Computed values

Ni2Mn2FeF10 in P42/mnm / r2SCAN+U / density 4.30 g/cm³ / energy above competing phases 3 meV/atom
Ba2Mn3As4 in Amm2 / DFT (r2SCAN) / formation energy -0.99 eV/atom
FeAlBr6 in R3 / DFT (r2SCAN) / volume 28.8 Å³/atom
lithium peroxide in Pnnm / DFT (r2SCAN) / density 2.15 g/cm³ / energy above competing phases 34 meV/atom / cohesive energy 3.70 eV/atom; vs observed: Li2O2 (P63/mmc): density 2.31 g/cm³
TmAgF4 in P4/nbm / DFT (r2SCAN) (remark: 4f levels left out) / computed band gap 3.17 eV
Na4BeP2 in R-3m / DFT (r2SCAN) / density 1.66 g/cm³ / energy above competing phases 9 meV/atom / cohesive energy 2.64 eV/atom
thallium manganese chloride in Pnma / r2SCAN+U+rVV10 / largest atomic moment 4.45 μB / magnetisation 0.00 T / lead of parallel spins over the best other order -40 meV per magnetic atom; vs observed: TlMnCl3 (phase not stated): ordered moment 4.7 μB (for Mn, 77 K)
CaSnN2 in R-3m / r2SCAN+rVV10 / density 5.98 g/cm³ / energy above competing phases -132 meV/atom / cohesive energy 4.52 eV/atom
rutile NiF2 in P42/mnm / hybrid DFT (HSE06) / computed least direct gap 5.98 eV; vs observed: band gap 9.0 eV
Ca3Y2Te6 in R-3m / r2SCAN+rVV10 / formation energy -1.78 eV/atom
PtTe in P-3m1 / r2SCAN+rVV10 / formation energy -0.29 eV/atom
HfCCl8 in P-1 / r2SCAN+rVV10 / density 3.00 g/cm³ / energy above competing phases 43 meV/atom / cohesive energy 3.69 eV/atom